Calculated properties

| formula | space group | system | functional | result |
|---|---|---|---|---|
| SnO2 | Pbca | on the lattice of TiO2 | PBEsol | mean distance to the nearest neighbour 1.996 Å; mean distance from the Sn site to its 6 nearest neighbours 2.089 Å |
| copper(I) gallium oxide | Cmc2_1, orthorhombic | ε = +1.6% along [001], all other strain components zero | rev-vdW-DF2 | mean distance to the nearest neighbour 1.894 Å; shortest distance from Ga to its first shell of neighbours 1.842 Å; longest distance from Ga to its first shell of neighbours 1.996 Å |